Calculated properties

PBEsol gives the (001) surface of alpha-cristobalite SiO2 (P41212) (8.7 Å film) an avg. NN distance rNN of 1.602 angstrom, a slab thickness d between the centres of the outermost atoms of 7.872 angstrom and a shortest interatomic distance of 1.529 angstrom. PBE+D3(BJ) predicts that a Bi-for-W substitution (Bi_W) (next to 3 S and 3 Se) in W2SSe3 (P3m1) (site fraction 1/8) (remark: doubtful: the moment doesn't fit the electron count, so bands are partly filled on this k-mesh) has a total spin magnetic moment of the cell of 0.506 Bohr magnetons and a maximum local spin moment of 0.093 Bohr magnetons.